First-principles data

The reaction Al* + CH3OH(g) → Al(OCH3)* + H* (on O) at a top Al atom (originally bonded to 3 O) on pristine α-Al2O3(0001) (lateral cell area of 1.37 nm²) was studied in HSE06-D3(BJ)//r2SCAN+rVV10 (remark: not checked against measurements), where its ΔE_rxn for the ligand-uptake step equals -1.76 eV.